Calculated properties

Formula	Symmetry	Method	Lowest optical phonon at the zone centre (negative if imaginary) [cm⁻¹]
rhombohedral bismuth(III) selenide	-	DFT-LDA	43.99
Ta3ZrW2	P4/mmm	PET-OMat-S (machine-learned potential)	58.85